Calculated properties

Crystal & Symmetry & System & Functional & Remark & Result \\
\hline
nickel monosilicide & Pnma & O in an interstitial position (Oᵢ), other low-energy O position, 2 Si + 1 Ni coordination, distance to nearest ideal Si site 1.32 Å & RPBE on rescaled r2SCAN geometries & not checked against measurements & relative energy (above r2SCAN's most stable site, which has O next to 1 Si and 3 Ni; without zero-point energy) 0.04 eV \\
interstitial H near the interface of SiO2 on Si0.5Ge0.5(001) strained to Si & - & 0.4 Å into the amorphous SiO2 from interface 2, bonded to 1 Si at charge +1, bonded to 1 Si at charge -1 & r2SCAN & one site in one model; shallow levels aren't counted; its rebonding leaves an atom further out short of a bond & stable charge with the Fermi level at the VBM of Si0.5Ge0.5 0.00 e; stable charge with the Fermi level at the CBM of Si0.5Ge0.5 -1 e \\
Si₃N₄ on polar-face Al₀.₂₅Ga₀.₇₅N & - & Ga atom (bonded to 3 N at 1.85 to 1.99 Å; 1.9 Å from the defect's centre; 1.4 Å into the Al0.25Ga0.75N from the interface at the N face (000-1) of Al0.25Ga0.75N) at an N vacancy (charge +1; 0.8 Å into the Al0.25Ga0.75N from the interface at the N face (000-1) of Al0.25Ga0.75N) in a stack & HSE06 & one small model of the interface & intrinsic-atomic-orbital (IAO) charge of Ga (ground state) 0.67 e \\
anatase cell of 12 TiO₂ units with B occupying 3 of the Ti sites and 1 of the interstitial sites & - & energetically most favorable arrangement found, stress-free cell (P1), referred to ideal anatase axes with a ≤ b, mechanically clamped single-domain response at 0 K & LDA & the same calculation in r2SCAN+rVV10 missed its lab check & mean static permittivity 21.1; static permittivity along a 23.3; static permittivity along b 24.1; static permittivity along c 16.0 \\
sinoite (disilicon dinitride oxide) & - & P-on-Si substitution (PSi), net spin moment: 1 μB for charge -2, 0 μB for charge -3, metastable defect configuration for charge -2 & HISS & it has rearranged away from the named sites; one charge is never the lowest (negative U); such values missed their lab check & vertical photoionization energy (electron release from charge -3) 2.16 eV; vertical emission energy if radiative (hole capture at charge -3) 5.27 eV; vertical photoionization energy (hole release from charge -2) 7.38 eV \\
clean β-Si₃N₄(0001) & - & reaction HfCl4 → HfCl3* + Cl* (dissociative adsorption), 1.50 nm² supercell & r2SCAN+rVV10 & this method missed its lab check on barriers; a higher saddle may lie on the way; other bonds change too; the saddle covers only a later part of the step; the saddle covers only part of the step & reverse barrier 2.14 eV \\
H_i near the a-La₂O₃/a-SiO₂ interface & - & a-La₂O₃, 1.6 Å from interface 2, neighbours 1 La + 1 O at q = +1, 3 La at q = -1, EF = VBM of a-La₂O₃, μ from the H₂ molecule & r2SCAN & one site in one model; not checked against measurements & formation energy (charge +1) -2.60 eV; formation energy (charge -1) 2.32 eV \\
amorphous In-Ga-Zn oxide (In:Ga:Zn = 2:1:2) & - & Zn atom (bonded to 4 O; 3.66 Å from the defect) at an O vacancy holding one H (charge -1; as H on metal; the missing O was bonded to 3 In and 1 Zn; nearest metals In at 1.8 Å, In at 2.2 Å, Zn at 2.2 Å, In at 2.3 Å and Zn at 3.7 Å) & r2SCAN & not checked against measurements; a learned potential made the glass; it may ionize in a larger cell; metals trap two of the electrons, and in HSE06 such forms are almost never as stable as charge +1; without the cell's charged background, about 0.2 eV higher per unit of positive charge; with the core hole its sign may differ & initial-state Zn 1s binding-energy shift (relative to its element's mean in the defect-free film) 0.08 eV; initial-state Zn 1s binding-energy shift (relative to the same atom without the defect) 0.04 eV \\
gas-phase protolysis Ni(Me-amd)2 + HCOOH → Ni(Me-amd)(HCOO) + HMe-amd & - & HMe-amd: N,N'-dimethylacetamidine, Me-amd: N,N'-dimethylacetamidinate & PW6B95-D3(BJ)//ωB97X-D3(BJ) & the same calculation in ωB97M-V missed its lab check on activation energies; the saddle lies below the separated products; spin-contaminated & activation enthalpy at 298 K (from separated reactants, singlet path) -37.3 kJ/mol \\
H interstitial in 1:1:1 (In:Ga:Mg) amorphous In-Ga-Mg oxide & - & - & HSE06 & a learned potential made the glass; not checked against measurements; the RPA puts such levels lower in energy & standard deviation over sites of the transition level (+1/-1, counting only the hydride at -1) 0.16 eV \\
bare Ir(111) slab & - & N atom (bonded to 2 H and C, and to Ir of the surface) of intact adsorbed tBuNH2, areal coverage of 0.98 per square nanometer & r2SCAN ΔSCF on r2SCAN+rVV10 geometries & not checked against measurements & core-level N 1s binding-energy shift (relative to N bonded to 2 H and C in gaseous tBuNH2, after adding the adsorbate-free surface's work function) 0.55 eV; initial-state part of the N 1s shift (relative to N bonded to 2 H and C in gaseous tBuNH2, after adding the adsorbate-free surface's work function) 3.68 eV; final-state (screening) part of the N 1s shift (relative to N bonded to 2 H and C in gaseous tBuNH2, after adding the adsorbate-free surface's work function) -3.13 eV \\
glassy InGaZnO₄ & - & Zn atom (neighbours O at 1.95, 1.96, 2.04 and 2.10 Å; nearest metal Zn at 2.89 Å; 2.23 Å from the defect) at an O vacancy (charge +2; the missing O was bonded to 1 In, 1 Ga and 2 Zn; nearest metals Zn at 2.2 Å, Zn at 2.4 Å, Ga at 2.5 Å, In at 2.6 Å and Ga at 3.5 Å) & r2SCAN ΔSCF & not checked against measurements; a learned potential made the glass; without the cell's charged background, about 0.2 eV higher per unit of positive charge & core-level Zn 2p binding-energy shift (relative to its element's mean in the defect-free film) 0.51 eV \\
periclase (magnesia) & - & B-on-Mg substitution (BMg), charge +1, C3v symmetry, local vibrational mode: the 2nd highest of 3, mostly of atoms other than the defect's B & HSE06 at r2SCAN's lattice & its lab check passed, but had no case like this & harmonic wavenumber 877 cm-1 \\
hydroxylated α-cristobalite SiO₂(101) (single silanols, 4.9 OH/nm²) & - & band of the Si-O stretch of OH bonded to Si (mixed with the motion of the slab's own bonds; 5 modes per cell) at the reacting site after the step O-SiMe3* + Si2Cl6 → O-Si(SiCl3)Cl2* + SiMe3Cl (earlier: SiMe3(NMe2) binds at O-H and loses NMe2 as HNMe2; SiCl3 = trichlorosilyl), 1.6 nm² surface cell & rev-vdW-DF2 & the product may have lower forms & mean length of the stretching bonds 1.636 Å \\
Ge(111) with one F bonded to every outermost Ge atom & - & etch step (*Ge)GeF3 + Cl2(g) → *GeCl + GeClF3(g) (Cl2 breaking the last Ge-Ge back bond; once the site has reacted with 2 F2), 1.25 nm² supercell & r2SCAN+rVV10 & not checked against measurements; an adsorbed atom starts beneath the surface & reaction energy (from the separated reactants to the separated products) -2.32 eV \\
bare GaN(10-10) & - & C atom (in CH3; bonded to 3 H, and to Ga of the surface; one of 2 alike) of reacted GaMe3 (split into CH3Ga (on Ga and N) and 2 × CH3 (on Ga)), coverage 1.01 per nm² & HSE06 ΔSCF on r2SCAN+rVV10 geometries & its lab check passed, but had no case like this; other products may be lower & core-level C 1s binding energy (from the vacuum level of the adsorbate-free surface, calibrated to one measured line) 288.36 eV \\
first saddle point along the Ti–O bond-breaking path for Ti(OH)₃-OTi(OH)₃ (TiO₂ cluster model) + F⁻ in water & - & no further explicit waters, etchant at 1 mol/L, a path on which the metal first binds the new group; at this point: Ti-F forms & B3LYP-D4/C-PCM & - & Ti-O distance (bond to the leaving group) 1.815 Å; magnitude of the imaginary frequency 112 cm-1; Ti-F distance (forming bond) 2.723 Å; angle between the forming bond and the bond to the leaving group 86 degrees \\
Ruddlesden-Popper Sr5Ti4O13 with 2 La for Sr and 2 Na for Sr in 2 formula units & - & lowest arrangement found, stress-free, space group Cc, the ideal Ruddlesden-Popper cell's axes a ≤ b & PBEsol & the same calculation in r2SCAN+rVV10 missed its lab check; the cell is polar, so this may be a frozen ferroelectric's response; its symmetry isn't settled & soft-mode frequency along a 5 cm-1; soft-mode frequency along b 5 cm-1; soft-mode frequency along c 372 cm-1; soft-mode share of the ionic permittivity along a 0.12; soft-mode share of the ionic permittivity along b 0.12; soft-mode share of the ionic permittivity along c 0.24 \\
Ta in place of one Ru atom 0.3 Å below the Ru(10-11) surface & - & - & rev-vdW-DF2 & this method missed its lab check on pure metals & substitution energy (Ta taken from solid Ta, Ru returned to solid Ru) -0.78 eV; segregation energy (from the like site 4.4 Å deep, negative if this site is favored) -0.03 eV \\
thermal ALD of Ni2Si on Ni-terminated δ-Ni2Si(100) (axes b < a < c) from Ni(CH2CHCH2)Cp, then SiHCl3, then H2 & - & doses: 10 Pa for 2 s then 100 Pa for 10 s then 100 Pa for 10 s, with 5 s purges & a mean-field microkinetic model on rev-vdW-DF2 (worse than guessing on published processes) & this model missed its lab check; growth from the precursor alone may be false; the precursor already loosens a ligand as it lands; the model has no sink for the precursor's carbon, so any that stays limits growth; some by-products' volatility is assumed; the precursor may go on decomposing, so the real window may end far lower; the film may be impure; a dose's limit may be the assumed depth at some temperatures & lowest temperature of the ALD window (scanned from 50 to 400 °C) 125 °C \\
gas-phase dissociative electron attachment e⁻ + Mo(NtBu)(OH) → Mo(OH) + NtBu⁻ & - & - & CCSD(T)//ωB97X-D3(BJ) & not checked against measurements; some of this molecule's thresholds have a large triples correction & thermochemical threshold energy at 0 K 4.87 eV \\
cubic gallium(III) arsenide & - & C–Ga complex (CAs–GaAs), charge +1, Cs symmetry, local vibrational mode: the 3rd highest of 3, mainly a stretch of Ga-C & HSE06 at r2SCAN's lattice & the structure may be metastable in r2SCAN; the ground state's spin is unsure & harmonic wavenumber (64-site cell, one k-point) 582 cm-1 \\
β-Ga2O3 & C2/m & Ca on Ga's site next to Mg on Ga's site, in its lowest form at each charge & HSE06 & the pair may not be bound; the supercell may bias an open shell's anisotropy; a charge isn't stable at this strain; not checked against measurements & transition level above the valence band top at +2% biaxial strain in the (001) plane (-1/-2) 1.047 eV \\
bare monoclinic-phase ZrO₂ (1̄11) substrate & - & W atom (bonded to 6 F, and to O of the surface) of intact adsorbed WF6, areal coverage of 0.75 per square nanometer & r2SCAN ΔSCF on r2SCAN+rVV10 geometries & not checked against measurements; at best metastable, as a reacted form is lower; less sure, as electrons probably drifted into a level that the hole pulls down; less sure for a transition metal in a compound & core-level W 4f7/2 binding-energy shift (relative to W bonded to 6 F in gaseous WF6) -3.19 eV; final-state (screening) part of the W 4f7/2 shift (relative to W bonded to 6 F in gaseous WF6) -2.32 eV \\